Simulation summary

[DFT-LDA] ordered Ge0.5Si0.5O2(100) [Cmmm], thickness t = 6.1 Å: electron affinity = 5.45 eV
[DFT (PBEsol)] Mg8TeS3Se4 [R-3m]: bulk modulus = 66 GPa
[DFT (PBEsol)] delta-Pd2Al3 [P-3m1], neutral O(i), 30 atoms per supercell: largest shift of a host atom = 0.359 Å
[DFT (PBEsol)] MAX-phase Mo2GaC, neutral v(C), 32-atom supercell, referenced to the pure elements: defect formation energy = 0.22 eV
[DFT (PBEsol)] Rh2Co7Ag3 [P3m1], Al(Co) (site 7 of 7), 4.76% Al substitution: density of states within about 0.4 eV of the Fermi level = 0.979 states/eV per atom, spin polarisation near the Fermi level = -48.35 %, net spin moment of the cell = 36.23 μB, largest spin moment on one atom = 1.795 μB
[DFT (PBEsol)] SnSi2 [Cm], Sb(Sn) (site 3 of 4), sublattice concentration 1/12: substitution energy = 0.38 eV
[DFT (PBE)] tetragonal zirconium oxide sulfide: energy of formation = -2.49 eV/atom
[DFT-LDA] ordered Zr0.5Ti0.5C(11-20) [R-3m], thickness t = 6.4 Å: work function = 3.27 eV